First-principles data

Within DFT (PBE), the (100) face of samarium platinum silicide SmPtSi3 (I4mm) (film 4.3 angstroms in thickness) is found to have a computed energy gap of 0.00 eV.
A 2D sheet of 1T-Nb2CS2 (2-layer slab) was studied in PBE+D3(BJ), where its work function equals 5.55 eV.